{"compound": "TaC", "space_group": "Fm-3m", "system": "Rh on C's site, rich limits set by the pure elements or spontaneous vacancies, ignoring other compounds", "method": "RPBE on r2SCAN geometries", "remark": "not checked against measurements", "solution energy of Rh under Ta-rich conditions, relative to bulk Rh [eV]": 3.57, "solution energy of Rh under C-rich conditions, relative to bulk Rh [eV]": 3.99}
{"compound": "Ru2Al3", "space_group": "I4/mmm", "system": "Zr incorporated on the Al sublattice (Zr_Al), lowest-energy inequivalent site", "method": "optB86b-vdW on r2SCAN geometries", "remark": "not checked against measurements", "heat of solution of zirconium (references: bulk Zr and bulk Al) [eV]": -0.16}
{"compound": "RhAl", "space_group": "Pm-3m", "system": "Sb incorporated on the Rh sublattice (Sb_Rh)", "method": "RPBE on r2SCAN geometries", "remark": "not checked against measurements; may not be converged with the cell's size", "heat of solution of antimony (references: bulk Sb and bulk Rh) [eV]": 5.11}
{"compound": "Ti3SiC2", "space_group": "P63/mmc", "system": "interstitial O, most stable site, O taken from H2O with release of H2", "method": "RPBE on rescaled r2SCAN geometries", "remark": "not checked against measurements; the lowest interstitial has a host atom off its site, which may take a high barrier to reach", "solution energy without ZPE correction [eV]": 0.26, "solution energy including r2SCAN zero-point energy [eV]": 0.05}
{"compound": "Ta2AlC", "space_group": "P6_3/mmc", "system": "Pt incorporated on the Al sublattice (Pt_Al)", "method": "RPBE on r2SCAN geometries", "remark": "not checked against measurements", "heat of solution of platinum (references: bulk Pt and bulk Al) [eV]": -0.36}
{"compound": "HfN", "space_group": "Fm-3m", "system": "Ir on Hf's site", "method": "r2SCAN", "remark": "not checked against measurements", "heat of solution of iridium (references: bulk Ir and bulk Hf) [eV]": 4.71}
{"compound": "interstitial La in amorphous HfSiO4", "system": "net charge +1, Fermi energy at midgap, cell average over ground-state sites", "method": "r2SCAN+rVV10 on r2SCAN geometries", "remark": "not checked against measurements; a learned potential made the glass; charge or spin leaves the guest in some cells", "formation energy in the La-rich limit (bulk La reference) [eV]": -3.48, "solution energy with a gas-phase La atom as reference [eV]": -7.70}
{"compound": "WC", "space_group": "P-6m2", "system": "V on W's site", "method": "optB86b-vdW on r2SCAN geometries", "remark": "not checked against measurements", "heat of solution of vanadium (references: bulk V and bulk W) [eV]": 0.09}